compound	case	method	intrinsic atomic orbital charge on Mo [e]	intrinsic atomic orbital charge on the SO4 ligand [e]	mean intrinsic atomic orbital charge per water ligand [e]	intrinsic atomic orbital charge on the oxo ligand [e]	intrinsic atomic orbital charge on the hydroxide ligand [e]	intrinsic atomic orbital charge on the most positive H [e]
aqueous [MoO(SO4)(OH)(H2O)3]	distorted octahedral, doublet, ligand bound by 1 sulfuryl O; ligand, in any protonation state: sulfate	ωB97M-V/SMD//B3LYP-D4 with no outer waters	1.81	-1.41	0.17	-0.49	-0.41	0.457